First-principles data

Task: estimate the rVV10 result for cubic Cu3Nb (space group Pm-3m).
Answer: electronic DOS in a window of about ±0.2 eV centered on the Fermi energy 1.780 states/eV per atom and mean Fermi speed 1.974 10⁵ m/s